DFT results

| Crystal | Space group | Method | Result |
|---|---|---|---|
| Ba6RhPt2 | Pnnm | r2SCAN meta-GGA | states at Fermi level with spin-orbit coupling 0.60 per eV per atom |
| trigonal InRaIO6 | No. 149 | r2SCAN shifted to the HSE06 gap | onset of direct absorption at 1 per μm 4.69 eV; theoretical onset above band gap 0.77 eV; onset of direct absorption at 10 per μm 5.18 eV; direct absorption at 589 nm 0.00 per μm; efficiency of an ideal solar cell 0.5 μm thick by direct absorption 0.0 % |